tetragonal ZrNiPd2 [P4/mmm]
functional: r2SCAN meta-GGA
Fermi-level DOS projected onto Zr 4d orbitals (per eV per Zr atom): 0.46
Fermi-level DOS projected onto Ni 3d orbitals (per eV per Ni atom): 0.13
Fermi-level DOS projected onto Pd 4d orbitals (per eV per Pd atom): 0.048

cubic Mn2RhZn [F-43m]
functional: r2SCAN meta-GGA
Fermi-level DOS projected onto Mn 3d orbitals (per eV per Mn atom): 0.44
Fermi-level DOS projected onto Rh 4d orbitals (per eV per Rh atom): 0.31
Fermi-level DOS projected onto Zn 3d orbitals (per eV per Zn atom): 0.009

orthorhombic Sr4AuGa3 [Pmm2]
functional: r2SCAN meta-GGA
Fermi-level DOS projected onto Sr 4d orbitals (per eV per Sr atom): 0.63
Fermi-level DOS projected onto Au 5d orbitals (per eV per Au atom): 0.090
Fermi-level DOS projected onto Ga 4s orbitals (per eV per Ga atom): 0.020
Fermi-level DOS projected onto Ga 4p orbitals (per eV per Ga atom): 0.98

Sc2Pd3Ga5 [Cmc21]
functional: r2SCAN meta-GGA
Fermi-level DOS projected onto Sc 3d orbitals (per eV per Sc atom): 0.66
Fermi-level DOS projected onto Pd 4d orbitals (per eV per Pd atom): 0.16
Fermi-level DOS projected onto Ga 4s orbitals (per eV per Ga atom): 0.040
Fermi-level DOS projected onto Ga 4p orbitals (per eV per Ga atom): 0.29